DFT results

Crystal  Symmetry  Case  Functional  Remark  Result
Fe₂CoNi  #123  point defect Au(Co), 25% Au  PBE  -  density of states within about 0.4 eV of the Fermi level 0.879 states/eV per atom; spin polarisation near the Fermi level -46.41 %; net spin moment of the cell 27.96 μB; largest spin moment on one atom 2.591 μB
ordered CdS₀.₇₅Te₀.₂₅  #156  point defect Sb(S) (site 2 of 3), 1 in 12  HSE06  -  calculated widest gap near the Fermi level 0.850 eV; calculated gap between filled and empty levels 0.000 eV
Li₂CuMo₂O₈  #2  -  PBE  -  energy of formation -1.83 eV per atom
Pt₃PdSi₂  #21  point defect As(Si), 25% As  PBE  -  density of states within about 0.4 eV of the Fermi level 0.313 states/eV per atom
HfZr₂N₃  #71  point defect O(N) (site 1 of 2), 16.7% O  r²SCAN  -  lattice constant a 3.228 Å; lattice constant b 4.561 Å; lattice constant c 9.708 Å; mean distance from the doped site to its 6 nearest neighbours 2.357 Å; change in volume per atom 0.287 %
(001) WMo₂ surface  #69  13.3 Å film  PBEsol  -  surface energy 3.14 J/m²
(100) CoNiGeSi surface  #4  9.2 Å film  r²SCAN  doubtful: it includes the strain energy of another functional's geometry  surface energy 1.31 J/m²
(100) beta-CuAlO₂ surface  -  7.8 Å film  PBEsol  -  ionization potential 5.28 eV